formula & space group & system & lab value & functional & remark & result \\
\hline
C$_4$H$_{12}$Br$_6$O$_4$Ta$_2$ & P-1, triclinic & at 1.5 GPa & - & r2SCAN+D3(BJ)-ATM+SOC & doubtful & directional harmonic mean hole mass ⟨1/m$_h$*⟩⁻¹ 3.766 m₀ \\
LiScO$_2$ & P6$_3$/mmc, hexagonal & - & - & r2SCAN meta-GGA & - & directional harmonic mean hole mass ⟨1/m$_h$*⟩⁻¹ 1.171 m₀ \\
C$_6$H$_3$Cl$_3$ & C2/c, monoclinic & -0.8% biaxial strain in the (001) plane & - & r2SCAN+D3(BJ) & - & directional harmonic mean hole mass ⟨1/m$_h$*⟩⁻¹ 1.876 m₀; energy difference ΔE with respect to the unstrained lattice 0.184 meV atom⁻¹; average in-plane normal stress (+ tensile, − compressive) -0.195 GPa \\
AlTlF$_6$ & R-3, rhombohedral & - & - & vdW-DF-cx & - & directional harmonic mean hole mass ⟨1/m$_h$*⟩⁻¹ 3.140 m₀; Voigt–Reuss–Hill shear modulus 29.05 GPa; modulus of elasticity (Hill average) 72.41 GPa; elastic stiffness c11 83.22 GPa; elastic stiffness c12 15.26 GPa \\
InGaO3 & P61 & -2% uniaxial strain along [0001] & - & r2SCAN meta-GGA & doubtful & directional harmonic mean hole mass ⟨1/m$_h$*⟩⁻¹ 5.231 m₀ \\
SnGeO$_3$ & P2$_1$/m, monoclinic & - & - & rev-vdW-DF2 & doubtful: it relaxed to a cell whose proportions differ from the given one's by over 8% & directional harmonic mean hole mass ⟨1/m$_h$*⟩⁻¹ 1.105 m₀ \\
AgYO$_2$ & P6$_3$/mmc, hexagonal & - & - & r2SCAN meta-GGA & doubtful & directional harmonic mean hole mass ⟨1/m$_h$*⟩⁻¹ 1.512 m₀ \\
Pb$_3$MgSe$_3$Te & Pmm2, orthorhombic & - & - & N12 & doubtful: the gap is so narrow that the bands may be inverted & directional harmonic mean hole mass ⟨1/m$_h$*⟩⁻¹ 0.106 m₀ \\
C$_{16}$H$_4$Cl$_4$N$_4$ & P-1, triclinic & +0.5% biaxial strain in the (010) plane & - & rVV10 & doubtful & directional harmonic mean hole mass ⟨1/m$_h$*⟩⁻¹ 1.249 m₀ \\
C8H9NOS & P-1 & at 4.5 GPa & - & SCAN+rVV10 & - & directional harmonic mean hole mass ⟨1/m$_h$*⟩⁻¹ 1.832 m₀ \\
CdK$_4$AsP & R3m, rhombohedral & on the lattice of K4ZnAsP & - & r2SCAN meta-GGA & - & directional harmonic mean hole mass ⟨1/m$_h$*⟩⁻¹ 1.941 m₀ \\
4H-SiC & P63mc & +1.2% shear strain between [1-100] and [0001] & unstrained SiC (4H, P63mc): hole mass 1 m_e (density-of-states) & GLLB-SC & - & directional harmonic mean hole mass ⟨1/m$_h$*⟩⁻¹ 0.709 m₀ \\
C$_6$H$_8$N$_{10}$O$_{10}$ & P-1, triclinic & at 1.5 GPa & - & HISS & doubtful & directional harmonic mean hole mass ⟨1/m$_h$*⟩⁻¹ 2.329 m₀ \\
Na2ZnSiSe4 & I-4 & at 2 GPa & - & rev-vdW-DF2+U & - & directional harmonic mean hole mass ⟨1/m$_h$*⟩⁻¹ 0.474 m₀ \\
cubic K2SnBr6 & Fm-3m & - & - & SCAN & doubtful & directional harmonic mean hole mass ⟨1/m$_h$*⟩⁻¹ 1.132 m₀ \\
C$_{16}$H$_{10}$HgN$_4$O$_2$ & P-1, triclinic & - & - & r2SCAN+D3(BJ) & - & directional harmonic mean hole mass ⟨1/m$_h$*⟩⁻¹ 1.728 m₀ \\
K$_4$F$_3$Br & Pmmm, orthorhombic & - & - & HSE06 hybrid DFT & doubtful & directional harmonic mean hole mass ⟨1/m$_h$*⟩⁻¹ 1.538 m₀ \\
RhLi$_3$H$_6$ & C2/m, monoclinic & - & - & r2SCAN meta-GGA & - & directional harmonic mean hole mass ⟨1/m$_h$*⟩⁻¹ 0.535 m₀ \\
C$_3$H$_5$ClN$_2$S & P2$_1$/c, monoclinic & - & - & r2SCAN+rVV10 & - & directional harmonic mean hole mass ⟨1/m$_h$*⟩⁻¹ 3.645 m₀ \\
C22H15F2O6P & P1 & - & - & HSE06+D3(BJ) & doubtful & directional harmonic mean hole mass ⟨1/m$_h$*⟩⁻¹ 2.412 m₀ \\
C2H5O3Re & P21/c & at 4.5 GPa & - & SCAN & doubtful & directional harmonic mean hole mass ⟨1/m$_h$*⟩⁻¹ 3.631 m₀ \\
GeTiO3 & P4mm & - & - & OFR2 & - & directional harmonic mean hole mass ⟨1/m$_h$*⟩⁻¹ 0.619 m₀ \\
C$_{22}$F$_{14}$ & C2/m, monoclinic & - & - & r2SCAN+D3(BJ) & doubtful & directional harmonic mean hole mass ⟨1/m$_h$*⟩⁻¹ 1.153 m₀ \\
C14H12N2O4 & P-1 & - & - & r2SCAN+D3(BJ) & doubtful: two programs disagree under rVV10 & directional harmonic mean hole mass ⟨1/m$_h$*⟩⁻¹ 3.737 m₀ \\